Calculated properties

Si dangling bond (backed by two Si and one Ge) with added F near the interface of nitrided SiO2 on Si0.75Ge0.25(110) strained to Si, 1.0 Å from interface 2 on the Si0.75Ge0.25 side | HISS (remark: one site in one model; shallow levels aren't counted; a lower structure may be missing) | stable charge state across the Si0.75Ge0.25 band gap 0.00 e